Formula & System & Functional & Remark & Binding energy (positive if bound) relative to interstitial H 7.3 Å into the bixbyite In2O3 (Fermi level at the CBM of bixbyite In2O3) [eV] \\
\hline
W_In-H complex near the amorphous Al₂O₃/bixbyite In₂O₃(001) interface & 6.6 Å from interface 1, on the bixbyite In₂O₃ side & HSE06 & one site in one model; the passivant doesn't stay bonded at the defect; not checked against measurements & -0.19 \\